Q: What does OFR2 give for ordered Sb2Se0.5Te2.5 (#44) (remark: doubtful: it includes the strain energy of another functional's geometry)?
A: The E_form is 0.01 eV per atom.

Q: What does SevenNet-l3i5 (machine-learned potential) give for Zn6Ag2Ir (#12)?
A: The E_form is -0.15 eV per atom.